Computed values

BiI₆La (P-6) / r2SCAN+rVV10 / ΔHf: -1.08 eV per atom